Formula  Symmetry  Case  Method  Phonon frequency below which 50% of the heat is carried [cm⁻¹]  Phonon frequency below which 90% of the heat is carried [cm⁻¹]
Ca1 N4 Si2 Zn1  I4̄  at 600 K  DFT-r2SCAN  81  412